Calculations on an O vacancy near the interface of HfO2/SiO2 on Si(001) (model 2) (1.1 Å into amorphous HfO₂ from interface 3 (the second SiO₂/HfO₂ interface), site bonded to 2 Hf + 1 Si) with r²SCAN (remark: one site in one model; one charge is only metastable; the same calculation in HSE06 missed its lab check) yield an E_t − E_v (+1/0), Si of -0.57 eV.